Simulation summary

Task: estimate the LAK on r²SCAN geometries result for an In atom (bonded to 6 O at 2.08 to 2.63 Å) in amorphous multicomponent oxide with In, Ga and Zn cations in a mole ratio of 10:1:1 (pristine, quenched model 2) (remark: such values missed their lab check, which had only other elements; a learned potential made the glass).
Answer: quadrupole coupling C_Q of ¹¹⁵In -201 MHz

Task: estimate the LAK on r²SCAN geometries result for an In atom (with a share of the trapped electrons; neighbours O at 2.09, 2.12 and 2.21 Å; nearest metal Ga at 2.56 Å; 6.19 Å from the defect) at interstitial H (charge -1; as a hydroxyl; nearest metals Zn at 2.3 Å, Ga at 2.4 Å, Zn at 2.9 Å, In at 2.9 Å and Ga at 3.0 Å) in amorphous multicomponent oxide with In, Ga and Zn cations in a mole ratio of 1:2:1 (remark: such values missed their lab check, which had only other elements; a learned potential made the glass; metals trap two of the electrons, and in HSE06 such forms are almost never as stable as charge +1; includes a lasting rearrangement of the glass).
Answer: quadrupole coupling C_Q of ¹¹⁵In -401 MHz and field-gradient asymmetry η 0.53

Q: What does r²SCAN give for an In atom (bonded to 5 O; 2.66 Å from the defect) at interstitial H (charge +1; as a hydroxyl; nearest metals Ga at 2.3 Å, In at 2.7 Å, In at 2.8 Å, Ga at 2.8 Å and In at 3.0 Å) in a-InGaZnO4 (remark: such values missed their lab check, which had only other elements; a learned potential made the glass)?
A: The quadrupole coupling C_Q of ¹¹⁵In is -189 MHz and the field-gradient asymmetry η is 0.76.

Q: What does HSE06 on r²SCAN geometries give for an In atom (bonded to 5 O at 2.04 to 2.36 Å) in amorphous In-Ga-Zn oxide (In:Ga:Zn = 2:1:2) (defect-free, quenched sample 3) (remark: such values missed their lab check, which had only other elements; a learned potential made the glass)?
A: The quadrupole coupling C_Q of ¹¹⁵In is -206 MHz.

Task: estimate the HSE06 on r²SCAN geometries result for an In atom (bonded to 5 O and 1 H; to 5 O without the defect; 2.06 Å from the defect) at interstitial H (charge -1; as H on metal; nearest metals In at 1.8 Å, In at 2.1 Å, Zn at 2.6 Å, Ga at 3.1 Å and In at 3.2 Å) in amorphous multicomponent oxide with In, Ga and Zn cations in a mole ratio of 3:1:2 (remark: such values missed their lab check, which had only other elements; a learned potential made the glass; usually not the lowest form at this charge).
Answer: quadrupole coupling C_Q of ¹¹⁵In 220 MHz

Task: estimate the r²SCAN result for an In atom (with a share of the trapped electrons; neighbours O at 2.09, 2.16, 2.24 and 2.26 Å; nearest metal In at 3.11 Å; 2.04 Å from the defect) at an O vacancy (charge 0; the missing O was bonded to 3 In; nearest metals In at 1.7 Å, In at 2.0 Å, In at 2.6 Å, In at 3.8 Å and In at 3.8 Å) in a-In2O3 (remark: such values missed their lab check, which had only other elements; a learned potential made the glass; it may ionize in a larger cell).
Answer: quadrupole coupling C_Q of ¹¹⁵In -146 MHz and field-gradient asymmetry η 0.13

Q: What does LAK on r²SCAN geometries give for an In atom (bonded to 5 O; 3.72 Å from the defect) at an O vacancy holding one H (charge -1; as H on metal; the missing O was bonded to 2 Ga and 1 Zn; nearest metals Ga at 1.7 Å, Ga at 1.9 Å, Zn at 2.4 Å, Ga at 2.6 Å and Ga at 3.7 Å) in amorphous In-Ga-Zn oxide (In:Ga:Zn = 2:1:1) (remark: such values missed their lab check, which had only other elements; a learned potential made the glass; the structure isn't a minimum in HSE06; metals trap two of the electrons, and in HSE06 such forms are almost never as stable as charge +1; the sign means little, as η is near 1)?
A: The quadrupole coupling C_Q of ¹¹⁵In is 185 MHz.

Task: estimate the r²SCAN result for an In atom (bonded to 5 O; to 4 O without the defect; 3.89 Å from the defect) at an O vacancy holding two H (charge +2; as one H on metal and a hydroxyl; the missing O was bonded to 4 In; nearest metals In at 2.1 Å, In at 2.2 Å, In at 2.3 Å, In at 2.7 Å and In at 3.6 Å) in amorphous multicomponent oxide with In, Ga and Zn cations in a mole ratio of 4:1:1 (remark: such values missed their lab check, which had only other elements; a learned potential made the glass; includes a lasting rearrangement of the glass).
Answer: quadrupole coupling C_Q of ¹¹⁵In 139 MHz and field-gradient asymmetry η 0.46

Task: estimate the HSE06 on r²SCAN geometries result for an In atom (bonded to 6 O at 2.10 to 2.45 Å) in amorphous In-Ga-Zn oxide (In:Ga:Zn = 2:3:1) (defect-free, quenched sample 2) (remark: such values missed their lab check, which had only other elements; a learned potential made the glass).
Answer: quadrupole coupling C_Q of ¹¹⁵In -226 MHz

Q: What does LAK on r²SCAN geometries give for an In atom (bonded to 6 O; 3.98 Å from the defect) at an O vacancy holding one H (charge -1; as H on metal; the missing O was bonded to 4 In; nearest metals In at 2.1 Å, In at 2.3 Å, In at 2.3 Å, In at 2.6 Å and Ga at 3.1 Å) in a-In-Ga-O (cation ratio In:Ga = 1:1) (remark: such values missed their lab check, which had only other elements; a learned potential made the glass; it may ionize in a larger cell; metals trap two of the electrons, and in HSE06 such forms are almost never as stable as charge +1; the sign means little, as η is near 1)?
A: The quadrupole coupling C_Q of ¹¹⁵In is -95 MHz.

Task: estimate the HSE06 on r²SCAN geometries result for an In atom (bonded to 6 O at 2.12 to 2.26 Å) in amorphous In-Ga-Zn oxide (In:Ga:Zn = 5:1:6) (defect-free, quenched sample 4) (remark: such values missed their lab check, which had only other elements; a learned potential made the glass).
Answer: quadrupole coupling C_Q of ¹¹⁵In -177 MHz

Q: What does HSE06 on r²SCAN geometries give for an In atom (bonded to 6 O; 3.97 Å from the defect) at an O vacancy holding one H (charge +1; as H on metal; the missing O was bonded to 3 Ga; nearest metals Ga at 1.9 Å, Ga at 2.1 Å, Ga at 2.3 Å, In at 3.0 Å and Ga at 3.4 Å) in a-In-Ga-O (cation ratio In:Ga = 1:5) (remark: such values missed their lab check, which had only other elements; a learned potential made the glass)?
A: The quadrupole coupling C_Q of ¹¹⁵In is -210 MHz.

Q: What does r²SCAN with semicore states give for an In atom (bonded to 5 O at 2.11 to 2.25 Å) in a-In-Zn-O (cation ratio In:Zn = 1:2) (pristine, quenched model 1) (remark: such values missed their lab check, which had only other elements; a learned potential made the glass)?
A: The quadrupole coupling C_Q of ¹¹⁵In is 287 MHz.

Task: estimate the LAK on r²SCAN geometries result for an In atom (bonded to 5 O; 3.97 Å from the defect) at interstitial H (charge -1; as a hydroxyl; nearest metals Zn at 2.6 Å, In at 2.6 Å, In at 2.7 Å, Ga at 2.8 Å and Ga at 3.1 Å) in amorphous multicomponent oxide with In, Ga and Zn cations in a mole ratio of 4:2:3 (remark: such values missed their lab check, which had only other elements; a learned potential made the glass; it may ionize in a larger cell; metals trap two of the electrons, and in HSE06 such forms are almost never as stable as charge +1).
Answer: quadrupole coupling C_Q of ¹¹⁵In 310 MHz

Q: What does r²SCAN give for an In atom (bonded to 5 O at 2.02 to 2.29 Å) in a-In-Zn-O (cation ratio In:Zn = 5:1) (pristine, quenched model 2) (remark: such values missed their lab check, which had only other elements; a learned potential made the glass)?
A: The quadrupole coupling C_Q of ¹¹⁵In is -414 MHz and the field-gradient asymmetry η is 0.70.

Q: What does LAK on r²SCAN geometries give for an In atom (bonded to 5 O; 3.47 Å from the defect) at interstitial H (charge -1; as H on metal; nearest metals Zn at 1.7 Å, In at 1.9 Å, Zn at 2.3 Å, In at 2.7 Å and In at 3.3 Å) in amorphous multicomponent oxide with In, Ga and Zn cations in a mole ratio of 3:1:1 (remark: such values missed their lab check, which had only other elements; a learned potential made the glass; usually not the lowest form at this charge; includes a lasting rearrangement of the glass)?
A: The quadrupole coupling C_Q of ¹¹⁵In is 200 MHz.

Q: What does LAK on r²SCAN geometries give for an In atom (bonded to 5 O; 3.32 Å from the defect) at an O vacancy (charge +2; the missing O was bonded to 1 In and 3 Zn; nearest metals Zn at 2.0 Å, Zn at 2.0 Å, Zn at 2.3 Å, In at 2.4 Å and In at 3.3 Å) in amorphous In-Ga-Zn oxide (In:Ga:Zn = 1:1:2) (remark: such values missed their lab check, which had only other elements; a learned potential made the glass; includes a lasting rearrangement of the glass; the sign means little, as η is near 1)?
A: The quadrupole coupling C_Q of ¹¹⁵In is -179 MHz.

Task: estimate the r²SCAN result for an In atom (bonded to 5 O; 2.80 Å from the defect) at interstitial H (charge -1; as a hydroxyl; nearest metals Zn at 2.4 Å, Zn at 2.4 Å, Zn at 2.6 Å, Ga at 2.7 Å and Ga at 2.8 Å) in amorphous multicomponent oxide with In, Ga and Zn cations in a mole ratio of 1:3:6 (remark: such values missed their lab check, which had only other elements; a learned potential made the glass; metals trap two of the electrons, and in HSE06 such forms are almost never as stable as charge +1; includes a lasting rearrangement of the glass).
Answer: quadrupole coupling C_Q of ¹¹⁵In 136 MHz and field-gradient asymmetry η 0.55

Q: What does HSE06 on r²SCAN geometries give for an In atom (bonded to 6 O; 2.71 Å from the defect) at an O vacancy holding two H (charge +2; as one H on metal and a hydroxyl; the missing O was bonded to 2 In and 1 Zn; nearest metals In at 1.9 Å, Zn at 2.3 Å, In at 2.6 Å, Ga at 2.9 Å and Ga at 3.3 Å) in amorphous In-Ga-Zn oxide (In:Ga:Zn = 3:2:1) (remark: such values missed their lab check, which had only other elements; a learned potential made the glass)?
A: The quadrupole coupling C_Q of ¹¹⁵In is -314 MHz.